First-principles data

Within rMS-RPBEl, intermetallic Au2Cu (Fmmm) (I4/mmm order) is found to have a computed bandgap energy of 0.00 eV. GeMg3O (Pm-3m) was studied in PBEsol, where its computed bandgap energy equals 0.00 eV. Within r2SCAN, CSi4Sn3 (Cm) is found to have a formation energy of 0.39 eV per atom. CuAu-I ordered In0.5Ga0.5As was studied in evGW@r2SCAN, where its computed E_g^dir equals 0.753 eV and its median photon energy of the optical transitions equals 4.437 eV. In the lab, In0.5Ga0.5As (alloy, F-43m) shows a band gap of 0.81 eV. Within PET-OMat-S (machine-learned potential), YCrPt6 (P4/mmm) (remark: without LO-TO splitting) is found to have an ω_max(Γ) of 216 cm^-1. Within HSE06, the hafnium molybdenum tin sulfide HfMo2SnS8 (P2/m) (at 4 GPa) is found to have a D(E) averaged from about 0.4 eV below to about 0.4 eV above E_F of 0.170 states/eV per atom. the ruthenium vanadium oxide Ru2VO6 (Cmmm) was studied in SevenNet-l3i5 (machine-learned potential) (remark: doubtful: it relaxed to a cell whose proportions differ from the given one's by over 8%; without LO-TO splitting), where its ω_max(Γ) equals 590 cm^-1. the magnesium lead zinc sulfide Mg2PbZnS4 (Pm) was studied in PBEsol, where its average electron effective mass equals 0.50 m_e.